DFT results

Calculations on C₆H₁₆I₂N₂Pd (C2/c) with HSE06 yield a conduction-band effective mass of 1.14 m₀. Calculations on In₂AlPAs₂ (P3m1) (at 1.5 GPa) with HSE06 yield a conduction-band effective mass of 0.09 m₀. With HSE06, we obtain for BaLuTe₂H (P4/mmm) (at the lattice parameters of BaLuTe₂F) a polycrystalline P-wave velocity of 3.401 km s⁻¹, a transverse sound velocity vt of the polycrystalline aggregate of 2.027 km s⁻¹ and a Debye temperature (elastic) of 213.3 K. With r²SCAN, we obtain for Sr3BiO6 (R-3) (-1% uniaxial strain along [0001]) an atomic volume of 16 A^3/atom. Calculations on Hf3ZrC2Te2 (P3m1) with MACE-MPA-0 (machine-learned potential) yield a bulk modulus B0 of 162 GPa. Calculations on CuAl (Pm-3m) (on the lattice of NiAl) with rSCAN yield an electronic DOS in a window of about ±0.2 eV centered on the Fermi energy of 0.254 states/eV per atom and a mean carrier speed at the Fermi energy of 9.012 10⁵ m/s. Calculations on FeRh₄AgGa₂ (P4/mmm) with LDA yield a magnetization M of 0.5 μ_B/atom. With r²SCAN, we obtain for Ba₂IrCuAl₄ (Amm2) an electronic DOS in a window of about ±0.2 eV centered on the Fermi energy of 0.498 states/eV per atom. Experimentally, AgBiSe2 (P-3m1) has a formation enthalpy of -94.1 kJ/mol (298 K, EMF). Calculations on rhombohedral AgBiSe2 (R-3m) with r²SCAN yield a ΔEf of -0.3 eV per atom. Calculations on TiTaFeCo (F4̄3m) (under biaxial strain of -3% in the (001) plane) with GGA-PBEsol yield an orbital part of the moment on the most strongly magnetic element of 0.048 μ_B, an E(ε) − E(0) of 19.96 meV atom⁻¹ and an average in-plane normal stress (+ tensile, − compressive) of -4.019 GPa. With rev-vdW-DF2, we obtain for SiCl₃ (R3̄) (under +1.5% shear between [11̄00] and [112̄0]) (remark: doubtful) a conduction-band effective mass of 1.48 m₀. Calculations on SrGaTaO₅ (C2/c) with GGA-PBEsol yield a conduction-band effective mass of 0.66 m₀. With LDA, we obtain for RuFe2AlC (P4/mmm) (spins parallel) a magnetization M of 0.3 μ_B/atom. With vdW-DF-C09, we obtain for KAgCl₃ (R3̄c) (initial space group R3̄c) an electronic DOS in a window of about ±0.2 eV centered on the Fermi energy of 0.300 states/eV per atom. With vdW-DF2, we obtain for S (Cmcm) (at 3 GPa) (remark: doubtful) a harmonic mean of the directional hole effective masses of 0.518 m₀. Calculations on W₂MoCo₃ (Pmm2) with PET-OMat-S (machine-learned potential) yield a Hill shear modulus of 76.03 GPa, a Hill Young's modulus EH of 207.1 GPa, a νH of 0.362, a polycrystalline P-wave velocity of 5.124 km s⁻¹, a transverse sound velocity vt of the polycrystalline aggregate of 2.384 km s⁻¹ and a Debye temperature (elastic) of 337.8 K.